DFT results

Formula, Space group, Case, Functional, Remark, Result
Ca₂RhIn₃, P6₃/mmc, "(10-10) slab, 10.2 Å slab", r²SCAN, -, "near-Fermi-level density of states (DOS, window half-width ≈ 0.2 eV) 0.608 states/eV per atom"
Cr₂FeAl, F-43m, "(110) slab, 4.0 Å slab", PBEsol+SOC, doubtful, vacuum work function 4.68 eV
Mg₁₂AuIn₃, P4/mmm, "neutral missing In atom (site 2 of 2), 32-atom supercell, elemental reference states", r2SCAN+SOC, doubtful, formation energy 1.41 eV
TiMnIr2Co2Al2, P-4m2, "neutral Co-on-Ti antisite, 32-atom cell", r2SCAN+rVV10, -, "near-Fermi-level density of states (DOS, window half-width ≈ 0.4 eV) 0.257 states/eV per atom; DOS spin polarization near EF 42.87 %; total magnetization of the cell 25 μ_B; largest local magnetic moment (spin contribution) 3.513 μ_B"
CuSiAsS, R3m, "(11-20) slab, 3.8 Å slab", HSE06, -, calculated lowest direct band-gap energy E_dir 2.012 eV
ordered InTe₀.₅Se₀.₅, P6₃mc, "nanosheet, N = 2 layers", HSE06+D3, doubtful, VBM depth below vacuum 6.06 eV
YZr2N3, P-3m1, "Sc substituting for Zr, 1 in 8", r²SCAN, -, unit-cell edge length a 3.294 Å; c lattice constant 8.124 Å; average distance from the impurity site to the 6 nearest atoms 2.297 Å; atomic volume change ΔΩ/Ω0 -0.415 %
K₂VFCl₄, P4/mmm, "neutral missing vanadium atom, 32-atom simulation cell", HSE06, "doubtful: the average over energy may be far from the value at the Fermi level itself, and can even change the other way", "near-Fermi-level density of states (DOS, window half-width ≈ 0.4 eV) 0.047 states/eV per atom; DOS spin polarization near EF 57.15 %"
YMn₂Si, R3m, "(11-20) slab, 9.6 Å slab", GGA-PBEsol, doubtful, magnetic moment per atom 0.36 μB/atom
Fe5Al2, R-3m, "(0001) surface, 11.6 Å film", r²SCAN, doubtful: it includes the strain energy of another functional's geometry, surface formation energy 2.46 J m-2
Sn₇GeSi₆C₂, Pm, -, HSE06, -, calculated Eg 0.00 eV
Bi2Te3-type In2Te3, R-3m, "I substituting for Te (6-fold site), 1 in 21", r²SCAN, doubtful: the result may owe much to the strain of another method's geometry, "near-Fermi-level density of states (DOS, window half-width ≈ 0.4 eV) 0.163 states/eV per atom"
tetragonal tungsten(VI) oxide, P4/ncc, "Al atom occupying a W lattice site, 1/8 substitution", HSE06, -, calculated HOMO-LUMO gap 0.577 eV; total magnetization of the cell 3 μ_B; largest local magnetic moment (spin contribution) 1.224 μ_B
YScSb₂, P-3m1, -, GGA-PBEsol, -, incompressibility 68 GPa
Ba₂SrMg, P4/mmm, "(110) slab, 18.3 Å slab", GGA-PBEsol, -, calculated Eg 0.00 eV
ErPd2Sn, -, "(110) film, about 9 Å thick, with La for the outermost Er", GGA-PBEsol, doubtful, magnetic moment per atom 0.33 μB/atom
Pd₄Ag, R-3m, -, PBEsol+DMFT, -, largest long-lived d-shell local moment in the paramagnetic state 0.156 μ_B; largest instantaneous d-shell magnetic moment 0.745 μ_B
Zr2TiSe3Te3, P3m1, -, r2SCAN+D3(BJ), -, unit-cell edge length a 3.807 Å; c lattice constant 19.35 Å
Sc₆FeRu₈Sn₃, Cm, pair arrangement: intermediate, r2SCAN+rVV10, -, "near-Fermi-level density of states (DOS, window half-width ≈ 0.4 eV) 0.565 states/eV per atom; DOS spin polarization near EF -7.86 %; total magnetization of the cell 4.781 μ_B; largest local magnetic moment (spin contribution) 2.822 μ_B"
CaTl₃, Pm-3m, "(111) slab, 11.0 Å slab", GGA-PBEsol, doubtful, "near-Fermi-level density of states (DOS, window half-width ≈ 0.2 eV) 0.729 states/eV per atom"
Lu₂AlGaC₂, Pm, -, GGA-PBEsol, -, mean atomic volume 14.8 Å3/atom
Pd2NiGe4, R-3m, "(11-20) surface, 3.9 Å film", HSE12s, doubtful: it includes the strain energy of another functional's geometry, surface formation energy 0.97 J m-2
Ta5Al3, Fmmm, "Hf substituting for Ta (14-fold site), 1 in 20", r2SCAN+rVV10+SOC, doubtful: it includes the strain energy of another functional's geometry, substitution energy E_sub 0.27 eV
CsGdMnSe₃, Cmcm, "Sb atom occupying a Se lattice site (next to 2 Mn), 1/18 substitution", HSE06, not the ground state, calculated widest band gap in the vicinity of the Fermi level 1.007 eV; total magnetization of the cell 71 μ_B; largest local magnetic moment (spin contribution) 6.895 μ_B